- gallium aluminum nitride (GaAlN2) [R-3m], (11-20) surface plane, thickness t = 5.9 Å: MACE-MPA-0 (machine-learned potential) surface energy γ 1.8 J m⁻²
- HfTaO4 [P4/mmm], (101) surface, 8.6 Å film: DFT-PBEsol surface energy γ 1.1 J m⁻²